DFT results

formula, method, minimum distance across the interface d_min [Å], interfacial dipole energy [eV]
"Fm-3m Pt(100) on Pnma Bi2S3(100), fit 2", r2SCAN+rVV10, 2.26, 1.06